Formula  Symmetry  Method  Remark  Result
YAlO3  P3m1  WC  -  harmonic mean of the directional hole effective masses 1.328 m_e
ordered Ba0.5Sr0.5As  P-6m2, #187  LDA  -  cell volume per atom 31.7 Å^3/atom
Pd9Al2Sn  P-3m1, #164  PET-OMAD-S (machine-learned potential)  doubtful: the cell and its end members may not have kept one structure  enthalpy of mixing ΔH_mix from the Pm-3m end members Pd3Sn and Pd3Al 1.241 meV/atom
ordered In0.2Ga0.8P  I-4m2, #119  SOGGA11-X  -  calculated direct band gap 3.970 eV